Q: What does r2SCAN give for zinc-blende GaAs (space group F-43m) (remark: signs depend on the cell's orientation)?
A: The SHG tensor component d$_{14}$ is 112 pm/V.

Task: estimate the r2SCAN result for silver gold sulfide (Ag$_3$AuS$_2$) (space group R32) (remark: signs depend on the cell's orientation).
Answer: SHG tensor component d$_{11}$ 28.1 pm/V

Task: estimate the r2SCAN result for Al2CS (space group I-42d) (remark: signs depend on the cell's orientation).
Answer: SHG tensor component d$_{14}$ -8.86 pm/V

Task: estimate the r2SCAN result for Na$_2$MgSiO$_4$ (space group Pc) (remark: signs depend on the cell's orientation).
Answer: SHG tensor component d$_{11}$ 0.35 pm/V, SHG tensor component d$_{32}$ 0.20 pm/V, SHG tensor component d$_{31}$ -0.17 pm/V, SHG tensor component d$_{33}$ -0.10 pm/V, SHG tensor component d$_{12}$ -0.09 pm/V and SHG tensor component d$_{13}$ -0.06 pm/V

Task: estimate the r2SCAN result for ordered Sr$_{0.75}$Ca$_{0.25}$HfO$_3$ (space group Pm) (remark: signs depend on the cell's orientation).
Answer: SHG tensor component d$_{11}$ 0.50 pm/V, SHG tensor component d$_{12}$ -0.23 pm/V, SHG tensor component d$_{13}$ -0.18 pm/V, SHG tensor component d$_{32}$ 0.16 pm/V, SHG tensor component d$_{33}$ -0.02 pm/V and SHG tensor component d$_{31}$ 0.02 pm/V

Q: What does r2SCAN give for NbRuSb half-Heusler (remark: signs depend on the cell's orientation)?
A: The SHG tensor component d$_{14}$ is 84.4 pm/V.

Q: What does r2SCAN give for GaAl3As4 (space group P-43m) (remark: signs depend on the cell's orientation)?
A: The SHG tensor component d$_{14}$ is 40.5 pm/V.

Q: What does r2SCAN give for Zn$_3$GaB$_6$PO$_{12}$ (space group R3m) (remark: signs depend on the cell's orientation)?
A: The SHG tensor component d$_{22}$ is 0.68 pm/V, the SHG tensor component d$_{31}$ is -0.48 pm/V and the SHG tensor component d$_{33}$ is 0.25 pm/V.

Q: What does r2SCAN give for Sn$_4$OF$_6$ (space group P2$_1$2$_1$2$_1$) (remark: signs depend on the cell's orientation)?
A: The SHG tensor component d$_{14}$ is -0.45 pm/V.

Task: estimate the r2SCAN result for BaLa2Se4 (space group I-42d) (remark: signs depend on the cell's orientation).
Answer: SHG tensor component d$_{14}$ 7.39 pm/V

Q: What does r2SCAN give for ordered Mg$_{0.5}$Zn$_{0.5}$Se (space group P3m1) (remark: signs depend on the cell's orientation)?
A: The SHG tensor component d$_{22}$ is -8.35 pm/V, the SHG tensor component d$_{33}$ is -7.10 pm/V and the SHG tensor component d$_{31}$ is 4.36 pm/V.

Q: What does r2SCAN give for γ-lead tetragermanate (remark: signs depend on the cell's orientation)?
A: The SHG tensor component d$_{16}$ is 0.72 pm/V, the SHG tensor component d$_{14}$ is 0.72 pm/V, the SHG tensor component d$_{23}$ is -0.65 pm/V and the SHG tensor component d$_{22}$ is -0.45 pm/V.